We ran r2SCAN+rVV10 on a single molybdenum adatom on Cu(111) whose surface layer is a quarter Al (remark: the added element's arrangement is assumed) and found that its shortest interatomic distance to Cu at the top of the lowest hopping barrier is 2.46 Å, its transition-state height above the clean surface's topmost atom, for the lowest-barrier hop is 1.97 Å, its Bader charge at the transition state for the most favourable hop is 0.16 e and its unsigned Hirshfeld spin moment of the adatom in the transition state for the easiest hop is 4.07 Bohr magnetons.